First-principles data

[ωB97M-V//ωB97X-D3(BJ)] gas-phase dissociative electron attachment e⁻ + V(vinyl)4 → V(vinyl)3⁻ (rearranged) + C2H3 (remark: not checked against measurements): thermochemical onset at 0 K = 0.86 eV
[r²SCAN on HSE06 geometries] cubic Y2O3 (space group Ia-3), Zn on Y's site, charge 0, spin 1/2, on the Y site with 6 O at a mean 2.28 Å, about C1 symmetry, nucleus: O with 1 Zn at 2.21 Å and 3 Y at 2.29 to 2.33 Å, 2.95 Å from the atom with the most spin (remark: a lower, rearranged state exists): quadrupolar coupling constant χ of oxygen-17 = -3.22 MHz, site spin magnetisation (Voronoi-cell integration) = 0.060 electrons
[rev-vdW-DF2] reaction Ir(C2H4)2(acac)* → Ir(CH3C(O)CC(CH3)O)(C2H4)2* + H* on Ir(211) precovered with 7.7 NH per nm², 1.82 nm² cell, acac: acetylacetonate (remark: the barrier may be far too high, as the path may not begin at the reactant's lowest pose): length of the breaking C-H bond in the transition state = 1.53 Å, imaginary frequency of the transition state (magnitude, rigid slab) = 858 cm⁻¹, total net Bader charge of the adsorbed species in the TS geometry = -0.29 e, ZPE difference between transition state and initial state = -0.17 eV
[RPBE] O vacancy near the nitrided SiO2/4H-SiC interface (polar faces), 0.4 Å into the amorphous SiO2 from interface 1, the Si face, (0001), of 4H-SiC against nitrided SiO2, total charge 0, reaction: Si-Si + HF → Si-F + H-Si (remark: one path at one site in one model; may include a change elsewhere in the stack; not checked against measurements): energy of the initial state with respect to the neutral site plus free HF = 0.09 eV, apparent activation energy relative to the separated neutral site and gas-phase HF = 1.22 eV, ΔEFS vs. neutral site + HF(g) = -0.81 eV
[rev-vdW-DF2] amorphous InGaZnO4 with 6.9 OH per nm², band of the rock of CH3 bonded to C (mixed with the rock of CH2 bonded to C and O; the 3rd highest in wavenumber of 3 such; 4 modes per cell) at the reacting site after the step O-H* + Si(OEt)4 → O-Si(OEt)3* + EtOH, 1.2 nm² cell (remark: not checked against measurements; one small patch, and a learned potential made the glass; the product may have lower forms): infrared intensity I⊥ (per cell, field perpendicular to the surface plane) = 7.0 km/mol
[r²SCAN+rVV10 on rev-vdW-DF2 geometries] bare tetragonal SrTiO3(001), SrO-ended, ordered monolayer of the carboxylic acid C11H5F17O2 (R-COOH → RCOO* + H*, R = 1H,1H,2H,2H-perfluorodecyl, H* on a surface anion), Γ = 3.3 molecules nm⁻², 1/cell (remark: not checked against measurements): grafting energy per molecule from the vapour onto the ungrafted surface (favourable when negative) = -3.23 eV
[binary-encounter-Bethe (BEB) theory on G0W0 levels//ωB97X-D3(BJ)] gaseous dmp, name: 3-dimethylaminopropyl radical (remark: this method missed its lab check): maximum total electron-impact ionization cross section = 17.3 Å²
[PBE0-D3(BJ)/SMD//B3LYP-D4] attack by H3PO4(aq) on the SiON model cluster SiF3-OSi(NH2)3 with rupture of the Si–O bond, associative attack at 1 molar etchant, with 3 more water molecules included explicitly (remark: this method missed its lab check): ΔG‡ at 25 °C (maximum rise in G from the reactants or any prior minimum) = 28.2 kJ mol⁻¹, log10(k_Eyring/s⁻¹) per bond at 25 °C with 1 mol/L etchant = 7.9
[r²SCAN-D4/SMD//B3LYP-D4] HO2⁻-mediated oxidation of the Si-Si bond of SiF3-Si(GeH3)3 (cluster model for SiGe) in water, 3 additional explicit waters, etchant concentration 1 mol L⁻¹, via a stepwise oxidation mechanism, not the lowest route located (remark: this method missed its lab check; rough, as a constrained structure stands in for a saddle): ΔG‡ at 25 °C (maximum rise in G from the reactants or any prior minimum) = 45.6 kJ mol⁻¹
[rev-vdW-DF2] reaction AlH(N(CH3)2)2* → AlH(N(CH3)2)* + N(CH3)2* on Al-terminated D023-ZrAl3(110) (remark: this method puts whole depositions too far uphill): ΔE_rxn (species adsorbed separately) = -0.09 eV
[HSE06] alpha-quartz SiO2, nearest-neighbor Al_{Si}–Na_{i} pair, charge +1, spin 1/2, about C1 symmetry, nucleus: Si with 4 O at 1.60 to 1.62 Å, 3.57 Å from the atom with the most spin (remark: HSE06, which gave the structure, may spread the hole too far; the isotropic part lacks core polarization): ²⁹Si isotropic hyperfine coupling constant = 10.4 MHz, axial spin-dipolar term b of the ²⁹Si A-tensor (A∥ = a_iso + 2b) = -0.40 MHz
[r2SCAN] amorphous In-Zn oxide (In:Zn = 2:1), O atom (bonded to 4 In; 2.74 Å from the defect) at an O vacancy (charge +2; the missing O was bonded to 3 In; nearest metals In at 2.0 Å, In at 2.5 Å, In at 3.4 Å, In at 3.5 Å and In at 3.7 Å) (remark: not checked against measurements; a learned potential made the glass; without the cell's charged background, about 0.2 eV higher per unit of positive charge; with the core hole its sign may differ): O 1s binding energy shift in the initial-state approximation, relative to the O mean in the pristine film = 0.35 eV, initial-state contribution to the O 1s binding energy shift, referenced to the same atom with no defect present = 0.20 eV
[rev-vdW-DF2] SiCl4 on Si-terminated tetragonal MoSi2(112) with 16.9 preadsorbed Si atoms/nm², periodic surface cell of 1.24 square nanometres (remark: the surface itself rearranges; the layer rearranges into a lower form than its reference; the layer has a lower arrangement that the search missed): length of the longest Cl-Si bond within the adsorbed species = 2.04 Å
[r²SCAN-D4//ωB97X-D3(BJ)] gas-phase reaction MoH2Cp2 + SiF(OH)(OSiH3)2 → MoH(OSiF(OSiH3)2)Cp2 + H2, second reactant: a molecular model of a silanol beside a fluoride; surface modeled: silica (remark: not checked against measurements): ΔHr(T = 298 K) = -25.7 kJ mol⁻¹
[HSE06] an O vacancy with added H and F near the interface of GeO2 on Ge(001), 0.4 Å into the amorphous GeO2 from interface 1 (remark: one site in one model; not checked against measurements): ΔE of passivation with H2 and F2 molecular references at EF = E_midgap(Ge), negative = exothermic = -3.88 eV, passivation reaction energy (negative if exothermic) from HF (Fermi level at mid-gap of Ge) = -0.97 eV
[r²SCAN+rVV10] amorphous GeSe2 network, reaction Ge-Se + H2 → Ge-H + H-Se of one molecule with one Ge-Se bond, in the final state of the reaction at Ge in 4-fold Se coordination, cleaving a typical 2.38 Å bond to Se that linked 2 Ge at an angle of 80° (remark: a learned potential made the glass): Bader charge on the attacked Ge atom = 1.10 e, AIM charge on the departing selenium atom = -0.19 e, Bader charge on the attacking H atom of the molecule = -0.27 e, Bader charge on the transferred H atom = -0.02 e
[r²SCAN ΔSCF on r²SCAN+rVV10 geometries] adsorbate-free Cu (111) facet, C atom (bonded to H, 2 C and Zr; one of 5 alike) of intact adsorbed ZrCp(NMe2)3, surface coverage 0.67 nm⁻² (remark: not checked against measurements; a charge-transfer final state, so the main line may lie higher): core-level C 1s binding-energy shift (relative to C bonded to H, 2 C and Zr in gaseous ZrCp(NMe2)3, after adding the adsorbate-free surface's work function) = 0.29 eV, final-state (screening) part of the C 1s shift (relative to C bonded to H, 2 C and Zr in gaseous ZrCp(NMe2)3, after adding the adsorbate-free surface's work function) = -1.51 eV
[G0W0@ωB97X-D3(BJ)//ωB97X-D3(BJ)] gaseous Cu(hfac)(vtms), name: (hexafluoroacetylacetonato)(vinyltrimethylsilane)copper (remark: not checked against measurements): electron binding energy of occupied level 31, numbered downward from the highest with degenerate levels taken together = 20.3 eV, electron binding energy of occupied level 32, numbered downward from the highest with degenerate levels taken together = 20.8 eV, electron binding energy of occupied level 33, numbered downward from the highest with degenerate levels taken together = 21.8 eV, electron binding energy of occupied level 34, numbered downward from the highest with degenerate levels taken together = 22.3 eV, electron binding energy of occupied level 35, numbered downward from the highest with degenerate levels taken together = 23.2 eV, electron binding energy of occupied level 36, numbered downward from the highest with degenerate levels taken together = 23.6 eV
[r2SCAN] Ir_i in amorphous Hf2Si2O5N2, in the 0 charge state, mean over the most stable site of each cell (remark: not checked against measurements; a learned potential made the glass): solution energy referenced to bulk Ir = 2.76 eV, solution energy relative to an isolated Ir atom = -4.34 eV
[HSE06] β-Si3N4 (space group P63/m), Ge on Si's site next to a vacancy of N, in its lowest form at each charge (remark: the supercell may bias an open shell's anisotropy; a charge isn't stable at this strain; not checked against measurements): formation energy at +2% (001) biaxial strain relative to the unstrained crystal, q = 0 = -136 meV
[r2SCAN] amorphous In-Ga-Zn-O (In:Ga:Zn = 2:3:1), O atom (bonded to 2 In and 2 Ga; 3.52 Å from the defect) at an O vacancy (charge +2; the missing O was bonded to 4 In; nearest metals In at 2.2 Å, In at 2.4 Å, In at 2.6 Å, Ga at 2.7 Å and In at 2.8 Å) (remark: not checked against measurements; a learned potential made the glass; without the cell's charged background, about 0.2 eV higher per unit of positive charge; with the core hole its sign may differ): O 1s binding energy shift in the initial-state approximation, relative to the O mean in the pristine film = 0.04 eV, initial-state contribution to the O 1s binding energy shift, referenced to the same atom with no defect present = 0.09 eV
[HSE06] rutile SnO2 (space group P4_2/mnm, No. 136), nearest-neighbor In_{Sn}–H_{i} pair, charge +1, spin 1/2, about C1 symmetry, nucleus: Sn with 6 O at 2.05 to 2.08 Å, 4.8 Å from the atom with the most spin (remark: the isotropic part lacks core polarization): isotropic component of the tin-119 hyperfine tensor = 15.5 MHz, anisotropic ¹¹⁹Sn hyperfine coupling constant b (A∥ = a + 2b) = -0.89 MHz
[rev-vdW-DF2] CH2NCH adsorbed on the Al/Cu-terminated (001) surface of η2-CuAl, indexed with b < c < a: Bader net charge Q_ads = -1.67 e, work function change upon adsorption at one adsorbate per 1.23 nm² = 0.01 eV, highest adsorbate normal-mode frequency (harmonic approximation) = 3003 cm⁻¹
[optB88-vdW//rev-vdW-DF2] splitting of CH3C(CH)N* into CH3CN* and CH* on the (010) face of NiSi terminated by nickel and silicon (b the shortest axis, c the longest) (remark: the same calculation in rev-vdW-DF2 missed its lab check; the barrier may be too low, as DFT didn't follow the whole path): forward activation barrier from the adsorbed reactant = 1.30 eV
[HSE06 + one-dimensional multiphonon theory] cubic GaAs, nearest-neighbor N_{As}–V_{As} pair, total spin moment of 1 μB in the 0 charge state and 0 μB in the -1 charge state, with a metastable structure in the 0 charge state (remark: one charge is never the lowest (negative U); one vibration describes it poorly; from an extrapolated curve; near or past the s-wave limit, so it only shows fast capture; such values missed their lab check badly, and real capture can be far faster): hole trapping cross-section at 300 K, direct multiphonon mechanism, trap charge -1 before capture = 6.4e-14 cm², hole trapping cross-section at 150 K, direct multiphonon mechanism, trap charge -1 before capture = 6.6e-14 cm², hole trapping cross-section at 450 K, direct multiphonon mechanism, trap charge -1 before capture = 5.5e-14 cm², direct multiphonon hole capture coefficient at 300 K for the defect in charge state -1 = 9.9e-07 cm³/s, Ea of the hole-capture cross-section σp(T) around 300 K (initial charge state q = -1) = -0.01 eV
[rev-vdW-DF2] single Mg adatom on θ-TaN(0001), with a full layer of NH in the places of the next N (remark: an idealized termination): adatom–N bond length (shortest) at the lowest-barrier diffusion transition state = 2.09 Å, Δz from the clean surface's topmost atom, at the saddle point of the hop with the lowest activation energy = 0.50 Å, Bader charge at the transition state of the lowest-barrier hop = 1.00 e, magnitude of the adatom's Hirshfeld spin moment at the transition state of the lowest-barrier hop = 0.61 μ_B
[HSE06+rVV10 on r²SCAN+rVV10 geometries] one Cd atom on a free-standing octahedral (1T) TiS2 monolayer missing one S atom from its upper face (remark: not checked against measurements): energy barrier for penetration through the sheet from above, measured from the landing site = 2.49 eV, crossing barrier from the lower face to the upper face, with the landed adatom as initial state = 1.91 eV
[HSE06 on r²SCAN geometries] GaSb (F-43m) with Mg on 6.25% of the Ga sites (1.1×10²¹ cm⁻³), periodic array of neutral dopants, at the undoped r2SCAN+rVV10 lattice, no spin-orbit coupling (remark: this method missed its lab check): absorption-edge blueshift = 0.716 eV, hole optical mass = 0.366 m_e, bare plasma frequency ωp = 2.03 eV
[RPBE//rev-vdW-DF2] Al(CH3)2F on the Al-terminated (100) surface of NiAl (remark: the same calculation in rev-vdW-DF2 missed its lab check on binding energies; some starts fell apart, so it may be short-lived): free energy of adsorption with harmonic vibrational contributions at 200 °C and 10 Pa = 0.14 eV, free energy of adsorption with harmonic vibrational contributions at 300 °C and 10 Pa = 0.40 eV, free energy of adsorption with harmonic vibrational contributions at 400 °C and 10 Pa = 0.65 eV
[r²SCAN+rVV10] Zn/Si co-substituted wurtzite Al0.75Sc0.25N with cation-site fractions of 4.17% Zn and 4.17% Si, 0 GPa, one Al32Sc12Si2Zn2N48 quasirandom supercell, spatially uniform +P to −P switching through P6_3/mmc: average relative displacement of anions and cations on polarization reversal = 1.093 Å, average dynamical charge per anion along the switching path = -3.01 e
[HISS + transition-state theory with r²SCAN prefactors] O vacancy in amorphous In–Sn–Zn–O with a cation ratio In:Sn:Zn of 4:1:1, averaged over sites (remark: a learned potential made the glass; not checked against measurements; only 5 of 24 sites gave a value; in r2SCAN it would probably ionise first at most sites; a larger cell would probably lower r2SCAN's barrier at most sites): common logarithm of the vacancy jump frequency in s⁻¹ over the lowest barrier, charge state 0, at 100 °C = -14.8, common logarithm of the vacancy jump frequency in s⁻¹ over the lowest barrier, charge state 0, at 250 °C = -6.6, common logarithm of the vacancy jump frequency in s⁻¹ over the lowest barrier, charge state 0, at 400 °C = -2.0
[HSE06] 4H-SiC, nearest-neighbor As_{Si}–Ti_{Si} pair, 4H polytype, charge 0, spin 1/2, on the hexagonal site of Si and the quasi-cubic site of Si, about Cs symmetry, nucleus: Ti with 4 C at 2.01 to 2.13 Å, part of the defect and with the most spin (remark: transition-metal guests' couplings missed their lab check; much of the isotropic part may be the PAW potential's error; the orbital term is left out, and may be large): isotropic HFCC of titanium-47 = 29.3 MHz